DFT results

crystal	space group	case	theory	result
KCuC2	P4/mmm	-	PBEsol	hole eff. mass (directional harmonic avg.) 1.030 m_0
Ta2WO6	P4_2/mnm	(001) facet, 8.5 Å thin film	PBEsol	surface energy 2.0 J m⁻²
AgGeSiP3	P1	-	PBEsol	calculated energy gap 0.0 eV
ZrNi2Si2	I4/mmm	point defect Cu_Ni, 1-in-10 replacement	BLYP	density of states within about 0.4 eV of the Fermi energy 0.542 states/eV per atom